Calculated properties

PBEsol on r²SCAN+rVV10 geometries gives a free-standing (101) film of 8 cation layers cut from polar orthorhombic (Pca21) ZrO2 (polar axis c, with 2 H2O taken up on each face and 1 × (H⁺ taken off on the positive face and H⁺ added on the negative face) per 37 Å² cell) (remark: not checked against measurements) a surface energy per unit area (mean of both faces, relative to the crystal and free H2O at 0 K) of 0.19 J/m^2, a relative energy ΔE taking the bulk m-phase (P21/c) and isolated H$_{2}$O at 0 K as zero of 108.2 meV per cation, a polymorph energy of the bulk from which the slab was cut, measured from the monoclinic (P21/c) bulk of 52.3 meV per cation and an E$_{ads}$(H$_{2}$O) per cell vs. the bare slab (negative = favourable) of -7.363 eV.

one-shot HSE06 on r²SCAN+rVV10 orbitals and geometries gives a slab model of the antipolar orthorhombic Pbca HfO$_{2}$ (010) surface (free-standing, 4 cation layers) (orientation given in the axes of a 10.0 × 5.2 × 5.0 Å cell, both faces clean) (remark: not checked against measurements; it may have no barrier to the lower form; only metastable) a surface energy per unit area (mean of both faces) of 1.72 J/m^2 and a total energy relative to the bulk m-phase (P21/c) of 732.9 meV per cation.

PBEsol on r²SCAN+rVV10 geometries gives a freestanding ($\bar{1}$11)-oriented monoclinic Hf$_{0.5}$Zr$_{0.5}$O$_{2}$ (P21/c) thin film with a thickness of 3 cation layers (Hf and Zr alternating from plane to plane, clean and uncapped) (remark: not checked against measurements) a surface energy per unit area (mean of both faces) of 1.13 J/m^2, a total energy relative to the bulk m-phase (P21/c) of 516.4 meV per cation and a magnitude of the vacuum-level step across the film of 0.01 eV.